Calculated properties

Q: What does PBEsol ΔSCF on r2SCAN+rVV10 geometries give for a surface O atom (bonded to 3 Hf, and to Si of the adsorbate; 1.4 Å below the adsorbate-free surface's top heavy atom) beside intact adsorbed SiH3(NMe2) on (1̄11)-oriented monoclinic HfO₂ after surface hydroxylation (2.3 × 10¹⁴ terminal and 2.3 × 10¹⁴ bridging OH groups/cm²) (coverage 0.76 per nm²) (remark: its lab check passed, but had no case like this)?
A: The O 1s core ionization energy (relative to the vacuum level of the surface with no adsorbate, calibrated using one experimental peak) is 535.81 eV and the ΔBE(O 1s) vs. the substrate peak is 0.47 eV.

Q: What does r2SCAN ΔSCF on r2SCAN+rVV10 geometries give for a surface O atom (bonded to Si, and to V of the adsorbate; 0.1 Å above the adsorbate-free surface's top heavy atom) beside the adsorbed product of the step O-H* + VOCl3 → O-VCl3(OH)* on α-cristobalite SiO₂(101) surface with 4.9 single silanol groups per nm² (coverage 0.61 per nm²) (remark: its lab check passed, but had no case like this; the product may have lower forms)?
A: The O 1s core ionization energy (relative to the vacuum level of the surface with no adsorbate, calibrated using one experimental peak) is 537.59 eV, the ΔBE(O 1s) vs. the substrate peak is -0.38 eV, the initial-state term of ΔE_B(O 1s) relative to the substrate line is 0.86 eV and the final-state component of the O 1s CLS (referenced to the substrate line) is -1.24 eV.